DFT results

Q: What does DFT-r2SCAN give for an O atom (bonded to 2 Ga and 1 Zn; 3.80 Å from the defect) at interstitial H (charge -1; as a hydroxyl; nearest metals Zn at 2.5 Å, In at 2.5 Å, In at 2.7 Å, Zn at 2.7 Å and Zn at 2.8 Å) in amorphous InGaZnO4 (cooled at 270 K/ps) (remark: not checked against measurements; a learned potential made the glass; the structure isn't a minimum in HSE06; it may ionize in a larger cell; metals trap two of the electrons, and in HSE06 such forms are almost never as stable as charge +1; includes a lasting rearrangement of the glass; without the cell's charged background, about 0.2 eV higher per unit of positive charge; with the core hole its sign may differ)?
A: The O 1s binding energy shift in the initial-state approximation, relative to the O mean in the pristine film is -0.59 eV and the initial-state ΔBE(O 1s) vs. the same atom without the defect is -0.01 eV.